First-principles data

When SrFeF$_6$ (R$\bar{3}$m) is calculated with HSE, the theoretical minimum direct band gap is 1.03 eV.